Calculated properties

Crystal; Space group; System; Method; Remark; Result
orthorhombic YAu3(100) surface; Pmmn; -; DFT-r2SCAN; -; surface energy 1.02 J/m²
BeAl2C2; P-4m2; (102) surface; DFT-r2SCAN; may be polar; surface energy 1.97 J/m²
CuAlSi2P4; I-4; -; DFT-r2SCAN; -; electronic permittivity by r2SCAN 10.42
orthorhombic Nb2CuZn2Al; Cmcm; -; DFT-r2SCAN; -; formation energy -0.29 eV per atom